Compound; Space group; Case; lab value; Method; Remark; Average electron effective mass [m_0]
GaTe; -; 2D sheet, uniaxial strain εyy = +6%, y in-plane and ⊥ shortest lattice vector; -; WC; -; 0.11
Ba2HfPbO6; P4/mmm; -; -; r2SCAN; -; 0.22
orthorhombic TaNbO5; No. 31; -; -; PBEsol; -; 0.51
tetragonal CuAlGeSe4; No. 82; (100) biaxial strain, ε∥ = +2%, ε⊥ = 0; -; PBEsol; -; 0.14
alpha-BiFeO3; -; (0001) biaxial strain, ε∥ = +2.4%, ε⊥ = 0; -; PBEsol; doubtful; 6.19
orthorhombic Ge3Si5; No. 38; -1% isotropic strain within the (100) plane; -; r2SCAN; doubtful; 0.34
CdSnO3; C2/m; -1.2% uniaxial strain along [010]; -; PBE; -; 0.19
cubic Al2PAs; No. 198; -; -; PBE; -; 0.10
tetragonal PbTiO3; P4mm; -; -; GLLB-SC; doubtful; 1.12
cubic Zr3HfO8; No. 215; -; -; r2SCAN; -; 1.36
cubic SrO; No. 225; using the BaO cell parameters; unstrained SrO (phase not stated): electron mass = 0.54 m_e (600 to 700 K, Hall mobility); revPBE+D3(BJ); -; 0.33
cubic perovskite NaNbO3; -; -; -; PBE; doubtful; 0.40